Calculated properties

HgSe1−xTex (x = 0.262) (#154), disordered solid solution / r²SCAN+rVV10 / volume: 27 Å³ per atom
Ag2F5 (#2), (001)-oriented surface, top layer F, then F and F, from the bulk band edges / r2SCAN meta-GGA / ionization energy: 9.1 eV
alpha-Al2O3 (#167), F(O)–Cl(O) center / HSE06 hybrid DFT (remark: shallow levels aren't counted) / lowest stable charge: -2 e
SrV2O2F8 (#12) / r²SCAN+rVV10 / exfoliation energy: 13.2 meV/Å² / exfoliation energy: 29 meV/atom / layer ionisation energy: 10.17 eV / layer electron affinity: 6.29 eV / layer thickness between outermost nuclei: 6.29 Å
Co2FeAl (Fm-3m) / r2SCAN meta-GGA / volume: 11 Å³ per atom
Sc11Nb3O24 (#1), point defect H(i), in the growth that favours it most / r²SCAN with HSE06 band edges / formation energy with Fermi level in mid gap: 0.33 eV
Mg2SnSiP4 (#82), point defect C(P), in the growth that favours it most / r²SCAN with HSE06 band edges / formation energy with Fermi level in mid gap: 2.50 eV
rhombohedral perovskite CsGeCl3, (10-10)-oriented surface, top layer Cl, then CsGe, from the bulk band edges / r²SCAN+rVV10 / electron affinity: 3.1 eV